When CuPd (space group #221) (tensile axis ∥ [111], all other σ_ij = 0) is calculated with r2SCAN (remark: past the first instability in r2SCAN), the stiffness of the softest long-wavelength acoustic wave (at 10% tensile strain) is 6.3 GPa and the stiffness of the softest long-wavelength acoustic wave (at 15% tensile strain) is -0.4 GPa.